{"compound": "Cu₂AlGeTe₄", "space_group": "I4̄2m", "method": "r²SCAN+rVV10", "interband contribution to ε2 at 3 eV": 8.9, "interband contribution to ε2 at 5 eV": 9.2}
{"compound": "Ca₃Au₄Zn₄", "space_group": "Immm", "method": "r2SCAN", "interband contribution to ε2 at 0.5 eV": 92, "interband contribution to ε2 at 0.75 eV": 61, "interband contribution to ε2 at 1 eV": 54, "interband contribution to ε2 at 1.25 eV": 39, "interband contribution to ε2 at 1.5 eV": 26, "interband contribution to ε2 at 2 eV": 13}
{"compound": "YNiP₂", "space_group": "I4̄m2", "method": "r2SCAN", "interband contribution to ε2 at 3 eV": 11, "interband contribution to ε2 at 5 eV": 8.5}
{"compound": "Ni₅PtAl₆", "space_group": "Cmmm", "method": "r2SCAN", "interband contribution to ε2 at 3 eV": 12, "interband contribution to ε2 at 5 eV": 8.5}
{"compound": "Pd5Cu2Au", "space_group": "Immm", "method": "r2SCAN", "interband contribution to ε2 at 3 eV": 10, "interband contribution to ε2 at 5 eV": 5.1}
{"compound": "SrNi₄Sn₂", "space_group": "I4/mcm", "method": "r2SCAN", "interband contribution to ε2 at 3 eV": 10, "interband contribution to ε2 at 5 eV": 7.6}
{"compound": "Sr₂Pd₄Zn₃Sn", "space_group": "P4̄m2", "method": "r2SCAN", "interband contribution to ε2 at 3 eV": 6.9, "interband contribution to ε2 at 5 eV": 4.7}
{"compound": "Ca₃Pd₄Si₄", "space_group": "Immm", "method": "r2SCAN", "interband contribution to ε2 at 0.5 eV": 65, "interband contribution to ε2 at 0.75 eV": 47, "interband contribution to ε2 at 1 eV": 30, "interband contribution to ε2 at 1.25 eV": 26, "interband contribution to ε2 at 1.5 eV": 17, "interband contribution to ε2 at 2 eV": 9.4}